Calculated properties

the reaction 1/2 [RhCl(CO)2]2(g) + 1/2 HCOOH(g) → Rh(s) + 1/2 CO2(g) + 2 CO(g) + HCl(g)
functional: RPBE//rev-vdW-DF2
remark: this method missed its lab check, putting depositions too far uphill
electronic energy of reaction: 1.61 eV
reaction free energy at 200 °C with each gas at 1 bar: -0.22 eV
reaction free energy at 300 °C with each gas at 1 bar: -0.55 eV
reaction free energy at 400 °C with each gas at 1 bar: -0.88 eV